Compound & Symmetry & System & Functional & Remark & Result \\
\hline
NO overlayer on CsCl-structured RuSi(110) with both Ru and Si exposed & - & simulation cell of 0.97 nm² in the surface plane & rev-vdW-DF2 & not checked against measurements; at best metastable in rev-vdW-DF2; a forced packing, past saturation & average E$_{ads}$ at 16.5 adsorbates/nm², negative for exothermic adsorption -0.74 eV \\
TaPd & P4/nmm & - & r2SCAN meta-GGA & - & lattice constant a 3.288 Å; lattice parameter c 6.069 Å \\
single Ni adatom on a 1.5% biaxially compressed Ni(111) surface & - & - & r2SCAN+rVV10 & not checked against measurements & hopping diffusion barrier E$_{hop}$ along the lowest-barrier direction 0.096 eV \\
the gas-phase dissociative electron attachment e⁻ + Al(O)H → AlH + O⁻ & - & - & r2SCAN-D4//ωB97X-D3(BJ) & not checked against measurements & minimum energy thermochemically required for the reaction at 0 K 3.93 eV \\
amorphous Si$_{3}$N$_{4}$ with surface densities of 4.3 NH$_{2}$ and 4.3 NH per nm² & - & reaction N-H* + Hf(NMe2)4 → N-Hf(NMe2)3* + HNMe2 (Hf(NMe2)4 = tetrakis(dimethylamido)hafnium) at a full inhibitor layer of butyltrihydroxysilane (bound by Si(nBu)(OH)3 + NH2* → SiC4H11O3* + NH3; 3.4 per nm²), less one molecule per cell,, lateral cell area: 1.16 nm² & HSE06-D3(BJ)//r2SCAN+rVV10 & not checked against measurements; its edge-sharing tetrahedra may be unusually reactive; one patch of a glass that a learned potential made; the reference layer relaxed to a lower form; the separated products may be too high; the slab has a lower form & net reaction energy with reactants and products at infinite separation -0.25 eV \\
Hf$_{0.5}$Zr$_{0.5}$O$_{2}$ (polar orthorhombic, No. 29) doped with Ga and Ta on 6.25% and 6.25% of the cation sites respectively & - & σ = 0, one Hf$_{14}$Zr$_{14}$Ga$_{2}$Ta$_{2}$O$_{64}$ SQS supercell, coherent polarization reversal with polar/spacer layer exchange & DFT-LDA & the same calculation in r2SCAN+rVV10 missed its lab check; another path to the same state is lower; real films switch at far lower fields & intrinsic coercive field from the maximum slope of the switching path, forward 17.9 MV/cm; backward-switching intrinsic E$_{c}$, from the steepest gradient of the energy–polarization path 15.9 MV/cm \\
antipolar orthorhombic (Pbca) HfO2 with Ba on 3.12% of the cation sites and compensating vacancies on 1.56% of the O sites & - & clamped to the polar phase's (111) plane at -3% biaxial strain, in its own lowest orientation, one quasi-random Hf31BaO63 cell & HSE06 on r2SCAN+rVV10 geometries & not checked against measurements & energy difference from the polar Pca2_1 film, E − E$_{film}$(Pca2_1) -36.9 meV per formula unit \\
an isolated pair of neutral V atoms & - & lowest electronic state found, relative to the separate atoms & scalar-relativistic MP2 & not checked against measurements; far from CCSD(T), as second order isn't enough & interaction potential at an internuclear distance of 1.6 Å -14.18 eV \\
SiF$_{2}$ on a C54 TiSi$_{2}$(131) surface terminated by both Si and Ti atoms (indexed with a < b < c) & - & - & RPBE//rev-vdW-DF2 & the same calculation in rev-vdW-DF2 missed its lab check on binding energies & harmonic ΔG$_{ads}$ at 200 °C, 10 Pa -0.66 eV; harmonic ΔG$_{ads}$ at 300 °C, 10 Pa -0.40 eV; harmonic ΔG$_{ads}$ at 400 °C, 10 Pa -0.14 eV \\
gaseous Ta(NMe2)3 & - & - & PBE0-D3(BJ) & - & Ta-N bond distance, center to ligand 1.946 Å; IAO charge on the central Ta 0.71 e; q(Ta) of the central atom from Bader analysis 1.61 e \\
C penetration TS at RuAl(100) (Al-terminated) & - & C coverage 1.4 × 10¹⁴ cm⁻², lowest-energy adsorption site ↔ lowest-energy subsurface site no deeper than 2.15 Å & rev-vdW-DF2 & - & h_C above the clean-surface top atomic plane -0.02 Å; closest carbon–ruthenium contact distance 1.91 Å; closest carbon–aluminum contact distance 1.93 Å; q$_{Bader}$(C) -1.30 e \\
dissociation of adsorbed Mo(NH$_{2}$)I$_{2}$ into adsorbed Mo(NH$_{2}$)I and I on Mo/N-terminated β-Mo$_{2}$N(001) & - & - & r2SCAN+rVV10//rev-vdW-DF2 & this method puts whole depositions too far uphill; the program warned about an electronic state & ΔE$_{rxn}$ (species adsorbed separately) -0.40 eV \\
O at an interstitial site in amorphous In-Ga-Zn oxide (In:Ga:Zn = 3:1:2 at. ratio) & - & site whose q = 0 optimized structure is a peroxide, cation distances 2.12 and 2.20 Å (both In) for one O, 2.03 Å (Zn), 2.19 Å (In) and 2.27 Å (In) for the other & HSE06 hybrid DFT & a learned potential made the glass; not checked against measurements, and a related check on crystals missed; the RPA puts such levels lower in energy; one site in one model & (0/2-) thermodynamic transition level below the conduction band edge 0.74 eV \\
CuAl & C2/m & Ni substitutional on Al (Ni$_{Al}$), Al site, Wyckoff position 2d, β = 125° & RPBE & not checked against measurements & formation energy relative to the most stable Ni site in the extreme Cu-rich limit, where a native defect has zero formation energy 0.63 eV; formation energy relative to the most stable Ni site in the extreme Al-rich limit, where a native defect has zero formation energy 1.43 eV; formation energy relative to the most stable Ni site, at the midpoint of the chemical potential range 1.03 eV \\
hydroxylated (101) surface of α-cristobalite SiO$_{2}$, 4.9 OH nm⁻², all single silanols & - & reaction O-H* + BBr3 → O-BBr2* + HBr (first ligand exchange), 1.63 nm² slab cell & transition-state theory on ωB97M-V//r2SCAN+rVV10 with a CCSD(T) cluster correction & r2SCAN+rVV10 missed its lab check on barriers & log10 k$_{ads}$→TS (k in s⁻¹) at 400 °C 10.0 \\
monoclinic ZrO2 & P21/c & Si on Zr's site next to interstitial H, in its lowest form at each charge & HSE06 hybrid DFT & not checked against measurements & (+/-) thermodynamic transition level above the valence band edge 3.54 eV; pressure coefficient of ε(+1/-1) − E$_{V}$ 10 meV/GPa; linear pressure coefficient of E$_{CBM}$ − ε(+1/-1) -13 meV/GPa \\
gas-phase ion-pair formation e⁻ + SnMe3 → SnMe2⁺ + CH3⁻ + e⁻ & - & - & r2SCAN-D4//ωB97X-D3(BJ) & not checked against measurements & minimum energy thermochemically required for the reaction at 0 K 9.29 eV \\
reactant complex of the gas-phase reaction RuCp2 + SiH(OSiH3)3 → RuHCp + Si(OSiH3)3(cyclo[CHCHCHCHCH]) & - & singlet; second reactant: a molecular model of a hydride; surface modeled: silica & ωB97X-D3(BJ) & - & Ru-C internuclear distance for the bond broken in going from reactants to products 2.09 Å; Mayer bond order of the Ru–C bond broken in the reaction 1.76; Si-H internuclear distance for the bond broken in going from reactants to products 1.88 Å; Mayer bond order of the Si–H bond broken in the reaction 0.36; Ru-H bond distance (bond that forms during the reaction) 1.62 Å; ruthenium-hydrogen bond order from Mayer analysis for the bond that the reaction forms 0.56 \\
the gas-phase dissociation InH2(OSiMe3)⁺ → InH2⁺ + OSiMe3 & - & - & ωB97M-V//ωB97X-D3(BJ) & not checked against measurements & dissociation energy D_0 2.14 eV \\
InGaZnO$_{4}$ (amorphous, low density, 5.53 g/cm³) & - & Ga atom (bonded to 4 O; 3.54 Å from the defect) at an O vacancy holding one H (charge -1; as H on metal; the missing O was bonded to 1 In, 1 Ga and 2 Zn; nearest metals Zn at 1.9 Å, Ga at 1.9 Å, In at 2.3 Å, Zn at 2.4 Å and Ga at 3.5 Å) & LAK on r2SCAN geometries & such values missed their lab check; a learned potential made the glass; it may ionize in a larger cell; metals trap two of the electrons, and in HSE06 such forms are almost never as stable as charge +1 & ⁷¹Ga NMR quadrupolar coupling parameter C_Q -18.8 MHz \\
amorphous In-Zn oxide (In:Zn = 1:2) & - & O atom (bonded to 3 In and 1 Zn; to 2 In and 1 Zn without the defect; 2.76 Å from the defect) at an O vacancy holding one H (charge +1; as H on metal; the missing O was bonded to 2 In and 2 Zn; nearest metals Zn at 2.0 Å, Zn at 2.1 Å, In at 2.1 Å, In at 2.4 Å and Zn at 3.4 Å) & r2SCAN meta-GGA & not checked against measurements; a learned potential made the glass; without the cell's charged background, about 0.2 eV higher per unit of positive charge; with the core hole its sign may differ & initial-state contribution to the O 1s binding energy shift from the average over O atoms in the defect-free film 0.37 eV; O 1s BE shift (initial state only, same atom, defective minus pristine) 0.59 eV \\
amorphous In-Ga-Zn oxide (In:Ga:Zn = 5:1:6) & - & O atom (bonded to 1 In, 1 Ga and 2 Zn; 3.51 Å from the defect) at interstitial H (charge -1; as H on metal; nearest metals Ga at 1.6 Å, Ga at 2.4 Å, Zn at 2.4 Å, Zn at 2.9 Å and In at 3.2 Å) & HSE06 on r2SCAN geometries & such values missed their lab check; a learned potential made the glass; usually not the lowest form at this charge & ¹⁷O quadrupole coupling constant (C_Q) 1.70 MHz \\
Si dangling bond (two Si and one O back bonds) near the interface of Al-doped HfO$_{2}$/SiO$_{2}$/Si(001) & - & distance from interface 1 0.6 Å, within Si, upper (001) face adjoining SiO$_{2}$ & TASK & one site in one model; the same calculation in HSE06 failed its lab check & effective correlation energy U_eff at charge state 0 1.09 eV \\
4H-SiC & P6$_{3}$mc & Al substitutional on Si (Al$_{Si}$), polytype 4H, site Si_h, q = -1, N$_{def}$ = 1E20 cm^-3, carrier scattering excluded & PBEsol (partly with r2SCAN force constants) + T-matrix and Boltzmann transport & the same calculation in r2SCAN missed its lab check on dopants that give free carriers; the defect's scattering is probably a little low & ⟨τ$_{ph}$-def⁻¹⟩ at 2 THz 0.014 ns⁻¹; ⟨τ$_{ph}$-def⁻¹⟩ at 3 THz 0.068 ns⁻¹; ⟨τ$_{ph}$-def⁻¹⟩ at 4 THz 0.23 ns⁻¹; ⟨τ$_{ph}$-def⁻¹⟩ at 6 THz 2.1 ns⁻¹; ⟨τ$_{ph}$-def⁻¹⟩ at 8 THz 17 ns⁻¹; ⟨τ$_{ph}$-def⁻¹⟩ at 12 THz 18 ns⁻¹ \\
Al$_{3}$Sc & Pm$\bar{3}$m & substrate-free layer, 1.02 nm thick, parallel to the (100) plane, 5-atomic-layer slab, Al termination on both surfaces, ordered Cl overlayer adsorbed on the upper one at a coverage of 6 atoms/nm², 300 K, current ∥ [011] & PBEsol on rescaled r2SCAN geometries & not checked against measurements & ballistic Landauer conductance per unit width at μ − E$_{F}$ = -0.2 eV 6.31 G₀/nm; ballistic Landauer conductance per unit width at μ − E$_{F}$ = -0.1 eV 5.65 G₀/nm; ballistic Landauer conductance per unit width at μ − E$_{F}$ = +0.1 eV 6.25 G₀/nm; ballistic Landauer conductance per unit width at μ − E$_{F}$ = +0.2 eV 6.78 G₀/nm \\
Al-terminated C2/m CuAl(001) under a thin melt-quenched SiO2 layer & - & layer of 39 atoms per nm², mean of 2 samples, cut with its top layer 0.22 Å above the next (Al) layer, termination variant 1, 146 Å² surface cell, cell with β = 125° & LAK + Boltzmann transport & the same calculation in r2SCAN missed its lab check on pure metals; a learned potential made the layer; the bare face reconstructs in this cell & 1 - p (0 for a specular surface) 0.815; direction-averaged (ρ − ρ$_{bulk}$)·d per surface of a thick film 19.16 μΩ cm nm; Δρ·d per surface, thick-film limit, I ∥ [010] 15.83 μΩ cm nm; Δρ·d per surface, thick-film limit, I ∥ [100] 22.49 μΩ cm nm \\
CHCHCHCHC* dissociation into CHCHCH* and CHC* on the Al/Ir-terminated IrAl(110) surface & - & - & harmonic transition-state theory on RPBE//rev-vdW-DF2 & - & log10 k$_{f}$(200 °C) in s⁻¹ 5.3; log10 k$_{f}$(300 °C) in s⁻¹ 6.8; log10 k$_{f}$(400 °C) in s⁻¹ 7.9; log10 of the backward rate constant in site⁻¹ s⁻¹ at 300 °C and unit coverages 3.2 \\
aqueous half-reaction [Cu(C3H4N2)(H2O)4]²⁺ + e⁻ ⇌ [Cu(C3H4N2)(H2O)2]⁺ + 2 H2O & - & ligand, in any protonation state: imidazole & PBE0-D3(BJ)/SMD//B3LYP-D4 with 12 explicit outer waters & the method's mean absolute error on like measurements is 0.19 V; a structure keeps a stray imaginary mode & E°_red (vs. SHE) 0.29 V \\
Zr3As2 & Pnma & r2SCAN structure, axes b < c < a & LAK + Boltzmann transport with a constant mean free path & the same calculation in r2SCAN missed its lab check; a component's sign depends on the scattering that is assumed & ordinary Hall coefficient R$_{0}$ at 295 K in a weak field parallel to a (negative for electron-like carriers) 0.681 ×10⁻¹⁰ m³/C; normal Hall coefficient at 295 K (low field along b, negative for n-type conduction) -17.9 ×10⁻¹⁰ m³/C; low-field ordinary Hall coefficient R$_{H}$ at 295 K for B ∥ c 8.14 ×10⁻¹⁰ m³/C; directionally averaged low-field Hall coefficient R$_{0}$ at T = 295 K -3.02 ×10⁻¹⁰ m³/C \\
reaction Ru(C6H6)(chd)* → Ru(cyclo[CH2CHCHCHCHCH])(C6H6)* + H* on Ru(0001) & - & chd: 1,3-cyclohexadiene & optB88-vdW//rev-vdW-DF2 & this method puts whole depositions too far uphill & ΔE$_{rxn}$ (species adsorbed separately) -2.32 eV \\
gaseous MgI2 & - & name: magnesium diiodide & PBE0-D3(BJ)//ωB97X-D3(BJ) & not checked against measurements & adiabatic ionization potential 9.44 eV; electron affinity at the fixed neutral geometry 0.63 eV; adiabatic electron affinity E$_{ea}$ 1.39 eV; anion vertical electron detachment energy (VEDE) 2.05 eV \\
W & Im$\bar{3}$m & random distribution of P on the W sublattice, c = 3.0/100 per lattice site & DFT (PBEsol) & - & N(E$_{F}$) 0.46 states/(eV atom) \\